Computed values

Q: What does rev-vdW-DF2 give for the band of the Ge-B stretch of BH2 bonded to two Ge (mixed with the skeletal bend at GeH bonded to B, Ge and two Si; the higher in wavenumber of 2 such; one mode per cell) at the reacting site after the step BH3(g) + H* → BH2* + H2(g) (at a surface Ge atom next to Ge) on H-terminated Si(001)-(2×1) (2.4 nm² surface cell) (remark: not checked against measurements; the product may have lower forms)?
A: The IR intensity per cell from the dynamic dipole normal to the surface is 0.3 km/mol.